Calculated properties

Within PBE, a film with its surfaces parallel to the (100) planes of tin antimonide SnSb (about 9 Å thick, with aluminum in place of the outermost tin) is found to have a work function of 4.42 eV. Within PET-OMat-S (machine-learned potential), a neutral vacancy on the Ge sublattice (VGe) (site 3 of 5) in Ge5Si2C [P3m1, no. 156] (32-atom simulation cell, with respect to the elemental phases) is found to have an E_form of 2.51 eV. Measurements on AlN (P63mc) find an electron affinity of 1.9 eV. A (10-10) slab of aluminum nitride AlN (13.6 Å slab) was studied in HSE06@PBE, where its electron affinity (EA) equals 2.52 eV. monoclinic InGaO3 [C2/m] was studied in PBEsol, where its cell length a equals 13.00 angstrom, its b equals 3.230 angstrom, its unit-cell edge length c equals 6.015 angstrom, its mass per unit volume equals 6.248 g/cm3, its average distance from each atom to its closest neighbor equals 1.902 angstrom and its conventional unit-cell parameter β equals 101.8 °. A neutral Cd vacancy in fluorite CdF2 [Fm-3m] (24-atom cell) was studied in PBE, where its net magnetic moment of the simulation cell (spin only) equals 2 μB and its highest spin magnetic moment among all atomic sites equals 0.139 μB. Within HSE06@PBE, an ultrathin sheet of Bi2Sb2STeSe4 [Pm, no. 6] (1L) (remark: doubtful) is found to have an electron affinity (EA) of 4.77 eV. A (11-20) slab of PbCdSSe [R3m, no. 160] (4.2 Å slab) was studied in PBEsol, where its surface energy γ equals 0.28 J/m2. Within MEAM (force field), Co3Al4 intermetallic [C2/m, no. 12] (remark: doubtful: it relaxed to a cell whose proportions differ from the given one's by over 8%) is found to have a volume of 13.9 Å³ per atom. Sb2Se2S [Pnma, no. 62] was studied in PBE+D3(BJ), where its volume equals 25.5 Å³ per atom. A film with its surfaces parallel to the (11-20) planes of AlBN2 (around 9 Å thick, {110} surface in the parent cubic setting, substitutional Sb on the outermost N sites) was studied in PBEsol, where its electron affinity (EA) equals 3.73 eV. An ultrathin sheet of In2Ga2SSe3 [Cm, no. 8] (1L) was studied in HSE06@PBE (remark: doubtful), where its ionization energy equals 6.61 eV. the magnesium titanium cobalt carbide MgTiCo6C2 [P4/mmm, no. 123] was studied in PBEsol, where its cell length a equals 3.710 angstrom and its unit-cell edge length c equals 7.456 angstrom. Within PBE, an ultrathin sheet of 1T-PtSe2 [P-3m1, no. 164] (1L) is found to have an electron affinity (EA) of 4.29 eV. Cl at the O position (ClO) (next to 1 Ge and 2 Sn) in SnGeO4 [P2/c, no. 13] (site fraction 1/16) was studied in r2SCAN, where its cell length a equals 4.680 angstrom, its b equals 5.685 angstrom, its unit-cell edge length c equals 5.075 angstrom, its average distance from the impurity site to the 3 nearest atoms equals 2.364 angstrom and its volume change per atom equals 7.671 %. Within PBEsol, the chromium silicide CrSi2 [I4/mmm, no. 139] is found to have a cell length a of 3.053 angstrom and a unit-cell edge length c of 7.477 angstrom. Within PET-MAD-S 1.6 (machine-learned potential), As substituting for S (site 2 of 3) in TaPtS3Se [P3m1] (1 in 12) (remark: doubtful: it includes the strain energy of another functional's geometry) is found to have a substitutional energy of 0.82 eV.